DFT results

* (100) HfF4 with one additional HfF4 unit, reaction Hf* + 4 F* + 2 pyridine(g) → HfF4(py)2(g) (py = pyridine) at the added Hf atom (originally bonded to 6 F), 1.52 nm² cell: RPBE//r²SCAN+rVV10 (remark: not checked against measurements) overall ΔE per removed atom -1.29 eV
* a single Au adatom on TiN(111), with a full layer of O in the places of the next N: transition-state theory on r²SCAN+rVV10 (remark: this method missed its lab check on barriers; the adatom is metastable, as it's lower once it enters or rearranges the surface; an idealized termination; the prefactor is assumed, and may be tenfold off) Γ_hop per path in the easiest direction at 25 °C 2.8e+11 s⁻¹
* Ru(c-C(CH2CH2)CHCHCHCH)* → Ru* + c-C(CH2CH2)CHCHCHCH* on Ru(10-11): r²SCAN+rVV10//rev-vdW-DF2 (remark: the same calculation in rev-vdW-DF2 missed its lab check; DFT didn't follow the whole path) activation barrier relative to the adsorbed reactant 1.47 eV
* Sn-for-Ga substitution with extra F near the interface of a-SiO2 capping a-InGaZnO4 (model 2), 6.3 Å into the amorphous InGaZnO4 from interface 1: r2SCAN (remark: one site in one model; includes a wider rearrangement of the stack; not checked against measurements) binding energy with respect to atomic F (positive = exothermic binding) at E_F = E_V of amorphous InGaZnO4 2.53 eV, binding energy E_b referenced to an isolated F atom, positive for a bound state, for the Fermi level at the middle of the amorphous InGaZnO4 band gap 3.28 eV, energy gain on capture of a free F atom (positive if bound), Fermi level at the a-InGaZnO4 conduction band minimum 4.04 eV
* amorphous HfO2 with 6.7×10¹⁴ OH/cm², reaction O-H* + PH3 → O-PH2* + H2, 1.19 nm² cell: r²SCAN+rVV10 (remark: this method missed its lab check on barriers; a lower path may exist; one patch of a glass that a learned potential made) ΔE‡ (from the adsorbed state) 2.45 eV, transition-state energy relative to the separated reactants 1.86 eV
* H interstitial in amorphous In-Ga-Zn-O (In:Ga:Zn = 3:1:1), mean over sites: r2SCAN (remark: a learned potential made the glass; not checked against measurements; in r2SCAN it would probably ionise first at some sites) lowest E_m for one H jump from metal to metal, charge -1 0.73 eV
* Ni2Al3 [P-3m1], chlorine incorporated on the aluminum sublattice, aluminum site, Wyckoff 1a: PBEsol (remark: not checked against measurements) E_f − E_f,min for Cl sites, Ni-rich limit bounded by zero native defect formation energy 0.65 eV, E_f − E_f,min for Cl sites, Al-rich limit bounded by zero native defect formation energy 2.17 eV, defect formation energy relative to the lowest-energy Cl site, with chemical potentials halfway between their extremes 1.41 eV
* BaPdGe3 [I4mm], r2SCAN structure: PBEsol mean Fermi velocity v_F 7.94 ×10⁵ m/s
* first transition state in the aqueous cleavage of the Si-H bond of SiH(SiH3)2-H (a cluster model of silicon) by F⁻, 2 further explicit waters, etchant at 1 mol/L, associative path; at this point: Si-F forms: ωB97M-V/SMD//B3LYP-D4 Si–H(leaving group) Wiberg bond index 0.93, intrinsic atomic orbital (IAO) charge on the Si center 0.39 e, IAO atomic charge on the departing H atom -0.15 e, Wiberg bond order of the Si–F bond being formed 0.17
* AlMe2Cl adsorbed on θ-TaN(0001), with a full layer of NH in the places of the next N, coverage 1.12 per nm², intact: rev-vdW-DF2 (remark: not checked against measurements; an idealized termination; counts from the monomer, though the vapour can be largely dimers) adsorption energy E_ads (negative = exothermic) -0.99 eV
* surface step MoO(CH3)Cl3* + H* → MoOCl3* + CH4* on the (111) face of molybdenum: rev-vdW-DF2 (remark: this method missed its lab check; only an estimate, as no saddle converged; a reactant or product has no intact minimum; further bonds break past the saddle) activation energy E_a (reference: reactants adsorbed separately) 0.34 eV
* surface dissociation step C2H5* + * → C2H4* + H* on Si/Ti-terminated Ti5Si3(0001): harmonic transition-state theory on r²SCAN+rVV10//rev-vdW-DF2 (remark: the same calculation in rev-vdW-DF2 missed its lab check on barriers; run without spin, with rev-vdW-DF2's change with spin added; the program warned about an electronic state; the barrier may be too low, as DFT didn't follow the whole path) log10 of the rate constant of the forward reaction in s⁻¹ at 200 °C 4.3, log10 of the rate constant of the forward reaction in s⁻¹ at 300 °C 5.8, log10 of the rate constant of the forward reaction in s⁻¹ at 400 °C 6.8, log10 of the site-normalized backward rate constant in s⁻¹ at unit coverages, 300 °C -1.8
* gas-phase dissociation Ru(CO)2(CNMe)⁺ → Ru(CO)(CNMe) + CO⁺, CNMe: methyl isocyanide: ωB97M-V//ωB97X-D3(BJ) (remark: not checked against measurements; unsure, as CCSD(T) disagrees; a ground state's spin is unsure) E_diss at 0 K 9.76 eV
* NiSi2, (553) surface, fluorite structure, unreconstructed, terrace ending in a whole Si-Ni-Si layer, vicinal to (111), lowest-energy edge termination in PBEsol at midway chemical potentials, whose least coordinated atom is Ni with 6 neighbours, stoichiometric: LDA on rescaled PBEsol geometries (remark: not checked against measurements) surface energy σ 1.37 J/m²
* gas-phase ion-pair formation e⁻ + WO(OMe)2 → W(OMe)2⁺ + O⁻ + e⁻: CCSD(T)//ωB97X-D3(BJ) (remark: not checked against measurements) thermochemical threshold at 0 K 12.60 eV
* amorphous SiO2 with 4.1 OH per nm², band of the rock of CH2 bonded to C and N (mixed with the rock of CH3 bonded to C; 2 modes per cell) at the reacting site after the step O-H* + O-Hf(NEtMe)3* → (O)2Hf(NEtMe)2* + HNEtMe (earlier: Hf(NEtMe)4 binds at O-H and loses NEtMe as HNEtMe), 1.5 nm² cell: r²SCAN+rVV10 (remark: one small patch, and a learned potential made the glass; the product may have lower forms) contribution of the assigned motion to the band 47 %